Computed values

| compound | theory | remark | hopping barrier on the upper terrace [eV] | hopping barrier along the step's foot [eV] | barrier for descending the step by a hop, from its upper edge [eV] | Ehrlich-Schwoebel barrier by a hop (descent saddle less terrace saddle) [eV] |
|---|---|---|---|---|---|---|
| one Bi adatom at the triangular-microfaceted B step of the Al(111) surface | DFT (PBEsol) | the same calculation in r2SCAN+rVV10 missed its lab check on barriers | 0.154 | 0.565 | 0.394 | 0.101 |